First-principles data

Within r²SCAN+rVV10, antipolar orthorhombic (Pbca) HfO2 with Ce on 12.5% of the cation sites (clamped to the polar phase's (001) plane at 0% biaxial strain, in its own lowest orientation, one quasi-random Hf28Ce4O64 cell) is found to have an average Bader charge per Ce atom of 2.41 e, an average Bader charge per Hf atom of 2.73 e and an average Bader charge per O atom of -1.35 e.